Simulation summary

formula; system; functional; work function Φ [eV]
IrRhNi2Al4; (11-20) surface slab, about 8 Å thick ({110} on the underlying cubic axes); DFT (PBEsol); 4.93